Calculated properties

1. GaIn4P2As3 [R3m, #160], Te-for-P substitution (next to 4 In), 16.7% Te: LAK calculated widest DOS gap near the Fermi level E_F 0.414 eV, calculated E_LUMO − E_HOMO 0.000 eV
2. Si4Ge3Sn [P3m1, #156], neutral vacant Sn site, 32-atom cell: GFN1-xTB (tight binding) N(E) within ~0.4 eV of E_F 0.271 states/eV per atom
3. AgInS2 [C2/m]: PBEsol bulk modulus B 83 GPa; vs lab value: AgInS2 (chalcopyrite, I-42d): bulk modulus 54.1 GPa
4. ZnSiN2 [R3m, #160], (11-20) face, 7.6 Å film: PBE+D3(BJ) (remark: doubtful: it includes the strain energy of another functional's geometry) surface energy γ 1.47 J/m²
5. Al5P4As [Imm2, #44], (100) face, 7.8 Å film: r2SCAN E_vac − E_VBM 5.95 eV
6. rock-salt HfN [Fm-3m], (001) surface, 11.3 Å film: AM05 N(E) within ~0.2 eV of E_F 0.293 states/eV per atom
7. CdSiNSb [P3m1, #156], (11-20) face, 9.8 Å film: r2SCAN surface energy γ 0.40 J/m²
8. ferroelectric TaLiO3, (11-20) face, 10.4 Å film: LDA calculated smallest valence-to-conduction band gap at the same k-point 3.330 eV; vs lab value: bulk TaLiO3 (R3c): smallest direct gap 4.9 eV (298 K)
9. YInAl2O6 [Imm2]: PBE average distance from In to its 5 nearest neighbors 2.218 Å
10. β-MoSi2 [P6222, #180], neutral vacant Si site, 27-atom cell: r2SCAN average outward breathing displacement of the defect's nearest neighbours -0.040 Å, largest atomic shift in the host crystal 0.172 Å
11. Pd2GeSi [P21/m, #11], (001) face, 6.3 Å film: PBE N(E) within ~0.2 eV of E_F 0.590 states/eV per atom
12. Pb2PF [R-3m, #166], (11-20) face, 8.3 Å film: PBE ⟨d_NN⟩ 2.512 Å, slab thickness d between the centres of the outermost atoms 6.512 Å, minimum nearest-neighbour distance 2.390 Å
13. Zn2SSe [P-4m2, #115], neutral Zn antisite on the Se site, 32-atom cell, from the pure elements: MACE-MPA-0 (machine-learned potential) formation energy 3.51 eV
14. ZrSiC2 [R3m, #160], (11-20) face, 5.0 Å film: PBE work function Φ 3.57 eV
15. trirutile Fe2TeO6, (001) face, 4.5 Å film: PBE (remark: not the ground state) calculated E_gap 0.00 eV
16. Al3CoRu2 [Cmmm, #65], (100) face, 8.3 Å film: PBEsol surface energy γ 2.55 J/m²
17. antifluorite K2O [Fm-3m, #225], neutral vacant K site, 48-atom cell: r2SCAN average outward breathing displacement of the defect's nearest neighbours 0.231 Å, largest atomic shift in the host crystal 0.258 Å
18. AlB2P2As [Imm2, #44], Sn-for-Al substitution, 1 in 5: MACE-MPA-0 (machine-learned potential) (remark: doubtful: it relaxed to a cell whose proportions differ from the given one's by over 8%) substitution energy E_sub 1.08 eV
19. hcp Rh [P63/mmc, #194], (0001) face, 15.2 Å film: PET-OMat-S (machine-learned potential) surface energy γ 2.03 J/m²
20. alpha-PbO2-type SnO2, (001) face, 10.6 Å film: HSE06@PBE E_vac − E_VBM 8.66 eV; vs lab value: SnO2 (P42/mnm): ionisation energy 7.9 eV
21. brookite (TiO2), (010) face, 13.9 Å film: PBE E_vac − E_VBM 7.74 eV; vs lab value: TiO2 (anatase, I41/amd): ionisation energy 7.3 eV (valence band maximum relative to vacuum)
22. AlB2-type VB2 [P6/mmm], (11-20) surface, 6.0 Å film: PBE ⟨d_NN⟩ 1.895 Å, slab thickness d between the centres of the outermost atoms 4.543 Å, minimum nearest-neighbour distance 1.690 Å
23. Mo2S3Se [P3m1], neutral S-on-Mo antisite (next to 6 S), 24-atom cell: PBE+D3(BJ) (remark: doubtful: the moment doesn't fit the electron count, so bands are partly filled on this k-mesh) net μ_spin per cell 0.789 μB, largest single-site spin moment (m_max) 0.105 μB
24. Ga2InN3 [P3m1, #156], Cd-for-In substitution (site 1 of 2), 1 in 6: PBEsol substitution energy E_sub 2.01 eV